Calculated properties

formula; symmetry; case; functional; remark; result; expt.
Ba4Pd3Cu; Pmm2; Au substituting for Pd (site 1 of 3), 1 in 12; HSE; -; density of states within about 0.4 eV of the Fermi level 0.435 states/eV per atom; -
In2PAs; #25; V_In^{0} defect (site 2 of 5), supercell size: 32 atoms; r²SCAN0; doubtful: the moment doesn't fit the electron count, so bands are partly filled on this k-mesh; "computed gap between filled and empty levels 0.000 eV; net spin moment of the cell 1.5 μB; largest spin moment on one atom 0.268 μB"; -
Ti2MnRh2CoAl2; #115; Fe_Co defect, site fraction 1/4; HSE; -; substitution energy 1.0 eV; -
Ca4Mg4Si3Ge; #107; -; HSE; -; formation energy -0.5 eV per atom; -
BaCa3Pd(100) slab; #107; 11.4-Å-thick slab; r²SCAN; -; work function 2.6 eV; -
Ta3GaC2; #194; V_Ga^{0} defect, supercell size: 48 atoms; r²SCAN; -; "mean outward shift of the defect site's first shell of neighbours -0.015 Å; largest shift of a host atom 0.075 Å"; -
TiMo2NbC4; C2/m; (010) surface, 7.7 Å film; r²SCAN; -; surface energy 3.1 J/m²; -
beta-gallium monosulfide; #194; I_S defect, site fraction 1/16; DFT-LDA; -; "computed widest gap near the Fermi level 0.889 eV; computed gap between filled and empty levels 0.000 eV"; undoped GaS (P63/mmc): band gap = 2.5 eV
TiNiSi2; -; (100) film, about 11 Å thick (on the ordered crystal's own axes), with Hf for the outermost Ti; r²SCAN; -; work function 4.3 eV; -
MnFeAl; P4/nmm; (100) surface, 5.6 Å film; r²SCAN; -; surface energy 2.0 J/m²; -
InGa4P2Sb3(11-20) slab; #160; 8.4-Å-thick slab; GGA-PBEsol; -; ionization energy 4.8 eV; -
SnGe4S2Se3; #160; Se_Sn^{0} defect, 40-atom supercell, referenced to the pure elements; HSE; doubtful: it includes the strain energy of another functional's geometry; formation energy 1.8 eV; -
LaAg2O4; #88; O_i^{0} defect, 28-atom supercell, referenced to the pure elements; r²SCAN; -; formation energy 3.6 eV; -
YTe2; #129; N_i^{0} defect, supercell size: 24 atoms; vdW-DF-C09; doubtful; density of states within about 0.4 eV of the Fermi level 0.413 states/eV per atom; -
WSi2O6; C2/c; Nb substituting for W, 1 in 4; PBEsol+U; -; computed widest gap near the Fermi level 1.548 eV; -
Ni3Si4; R-3m; Sn substituting for Si (6-fold site), 1 in 16; HISS; -; density of states within about 0.4 eV of the Fermi level 0.218 states/eV per atom; -
Pt2TeSe3; #26; -; r²SCAN; doubtful: it includes the strain energy of another functional's geometry; energy of mixing from PtTe2 and PtSe2 in the Pnma structure -13.20 meV/atom; -
VW4Si3; #140; -; r²SCAN; -; formation energy -0.3 eV per atom; -
Ga7AlP4As4; #160; -; GFN1-xTB (tight binding); -; bulk modulus 63 GPa; -
Ca2LaInSe3S; #6; -; MACE-MPA-0+D3(BJ) (machine-learned potential); -; "shear modulus (Hill average) 22.30 GPa; Young's modulus (Hill average) 56.43 GPa; highest zone-centre vibration of the computed cell 211.9 cm⁻¹; energy of mixing from Ca2LaInSe4 and Ca2LaInS4 in the P2/m structure 4.197 meV/atom; Poisson's ratio (Hill average) 0.265; longitudinal speed of sound in a polycrystal 3.867 km/s"; -
Sc2I3; C2/m; neutral I vacancy (site 1 of 3), 30-atom cell; HSE06+D3(BJ); -; "computed widest gap near the Fermi level 0.878 eV; computed gap between filled and empty levels 0.878 eV; net spin moment of the cell 1 μB; largest spin moment on one atom 0.241 μB"; -
MgLaSn; #129; C_i^{0} defect, supercell size: 24 atoms; r²SCAN; -; largest shift of a host atom 0.253 Å; -
Y2AuP2O; #12; -; GGA-PBEsol; -; lowest optical phonon at the zone centre (negative if imaginary) 36.81 cm⁻¹; -
MgSbSe2I(100) slab; #12; 13.2-Å-thick slab; HSE; -; ionization energy 5.9 eV; -
Fe10CoPd; #12; -; GGA-PBEsol; -; "spin polarisation near the Fermi level -7.22 %; shear modulus (Hill average) 89.79 GPa; Young's modulus (Hill average) 232.5 GPa; highest zone-centre vibration of the computed cell 331.4 cm⁻¹; largest spin moment on one atom 2.714 μB; energy of mixing from Fe5Co and Fe5Pd in the Cmmm structure 12.58 meV/atom"; -
Zn2OS; I-42d; -; GGA-PBEsol; -; lowest optical phonon at the zone centre (negative if imaginary) 97.60 cm⁻¹; -
Sr3Mg2In9; #12; Ag_In defect (8-fold site), site fraction 1/18; SevenNet-0 (machine-learned potential); -; substitution energy -0.2 eV; -
magnesium methanide (Mg2C); #225; Co_Mg defect, site fraction 1/32; HSE; -; "computed widest gap near the Fermi level 1.215 eV; computed gap between filled and empty levels 1.215 eV; net spin moment of the cell 3 μB; largest spin moment on one atom 2.476 μB"; -
BaCa2MgSe4; #63; I_Se defect (next to 4 Ca), site fraction 1/16; GGA-PBEsol; -; substitution energy 0.9 eV; -
Ge8S3Se4Te; #6; V_Ge^{0} defect (site 4 of 8), supercell size: 32 atoms; B3LYP; -; computed gap between filled and empty levels 0.994 eV; -
Mg4Au3Cu; #166; Mg_Cu^{0} defect, 32-atom supercell, referenced to the pure elements; r²SCAN; -; formation energy -0.1 eV; -
Nb6Mo5Ge; #12; W_Mo defect (site 3 of 3), site fraction 1/10; GGA-PBEsol; -; substitution energy 0.2 eV; -